Crystal; Space group; Case; Functional; Result
KSr2NSe; P4/mmm; -; DFT-r2SCAN; E_f -0.99 eV atom⁻¹
Sc2IrNi; Cmmm; -; DFT-HSE06; density of states within about 0.4 eV of the Fermi energy 0.395 states/eV per atom
Zn4Ag2Au4SrBa; C2/m; at 3 GPa; PET-OMAD-S (machine-learned potential); volume per atom 19.8 Å^3/atom
FeTa5; P4/mmm; +1.2% biaxial strain in the (100) plane; r²SCAN+rVV10; magnetic moment 0.10 μB per atom